Calculated properties

formula	case	functional	remark	ionisation energy [eV]
GeSb2Se2Te2	sheet, +1% uniaxial strain in its plane, at right angles to a shortest lattice vector	HSE06@PBE	doubtful	4.7